Simulation summary

harmonic transition-state theory on rev-vdW-DF2 predicts that the elementary step SiH4* → SiH3* + H* on the Si termination of tetragonal WSi2(112) at 16.9 nm⁻² F precoverage (supercell area of 1.24 nm²) (remark: this method missed its lab check on clean surfaces' barriers; the surface itself rearranges; the layer rearranges into a lower form than its reference; the layer rearranges into a higher form than its reference, and a lower one may exist; the layer has a lower arrangement that the search missed; may include a further rebuilding of the surface) has a log10 of the reverse reaction rate per site in s⁻¹ at unit coverages and 300 °C of -0.2.
r2SCAN gives a free-standing (001) slab, 1.09 nm thick, of hafnium disilicide (space group Cmcm) (number of atomic layers N = 6) (remark: not checked against measurements) an E − E_bulk per atom at 0 K of 0.285 eV atom⁻¹ and an effective surface energy γ_eff at 0 K (excess energy per nominal area) of 1.54 J/m².
HSE06 predicts that the Zn_Si–Zn_Si pair in diamond cubic elemental silicon (space group Fd-3m) (net spin moment: 1 μB for charge -1, 0 μB for charge -2) has an E(-1/-2) - E_VBM of 0.57 eV and an E_CBM - E(-1/-2) of 0.57 eV.
rev-vdW-DF2//r2SCAN+rVV10 gives benzene adsorbed on bare monoclinic HfO2(-111) (coverage 0.76 × 10¹⁴ cm⁻², molecular state) an Ead (negative values indicate attraction to the surface) of -0.73 eV.
r2SCAN gives BeO (space group P63mc) (wurtzite structure, in tension along [2-1-10], other stresses relaxed) (remark: past the first instability in r2SCAN) a length of the most stretched Be–O bond at 22.5% tensile strain of 1.845 angstrom, a length of the most stretched Be–O bond at 25% tensile strain of 1.871 angstrom, a length of the most stretched Be–O bond at 27.5% tensile strain of 1.896 angstrom, a length of the most stretched Be–O bond at 30% tensile strain of 1.921 angstrom and a length of the most stretched Be–O bond at 32.5% tensile strain of 1.946 angstrom.
r2SCAN on HSE06 geometries gives Ti on Mg's site next to a vacancy of Mg in MgO (space group Fm-3m) (charge -1, spin 1/2, about Cs symmetry, nucleus: Ti with 6 O at 1.95 to 2.17 Å, part of the defect and with the most spin) (remark: transition-metal guests' couplings missed their lab check; the orbital term is left out, and may be large; in a test radical the isotropic part was over 25% off the all-electron value) a ⁴⁷Ti anisotropic hyperfine coupling b (A∥ = a + 2b) of 16.3 MHz.
HSE06 predicts that a Si dangling bond (backed by three Si, a centre of the Pb family) with added H near the interface of HfO2/SiO2/Si(110) (depth 0.9 Å in the Si, upper (110) face against SiO2, interface 1) (remark: one site in one model; a lower structure may be missing; this method missed its lab check) has an energy gain on capture of a free H atom (positive if bound) without change of the charge state 0 of 3.00 eV, a BE relative to gas-phase atomic H (EF − EV = 0 in Si, positive = favorable binding) of 2.68 eV, a H detachment energy to a free atom (electron chemical potential at Si midgap, positive if bound) of 3.00 eV and an energy required to remove H as a free atom with EF at the bottom of the Si conduction band of 3.00 eV.
rev-vdW-DF2 gives a layer of adsorbed cyclopentadienyl (Cp) on the Al-terminated (100) surface of NiAl (supercell area of 1.49 nm²) (remark: not checked against measurements) an average formation energy per adsorbate at a coverage of 0.7 nm⁻², relative to gas-phase CH4 and H2 of 3.71 eV, an average formation energy per adsorbate at a coverage of 1.3 nm⁻², relative to gas-phase CH4 and H2 of 3.77 eV, an average formation energy per adsorbate at a coverage of 2.0 nm⁻², relative to gas-phase CH4 and H2 of 3.81 eV, an average formation energy per adsorbate at a coverage of 2.7 nm⁻², relative to gas-phase CH4 and H2 of 3.83 eV, an average formation energy per adsorbate at a coverage of 3.3 nm⁻², relative to gas-phase CH4 and H2 of 4.24 eV and an average formation energy per adsorbate at a coverage of 4.0 nm⁻², relative to gas-phase CH4 and H2 of 4.57 eV.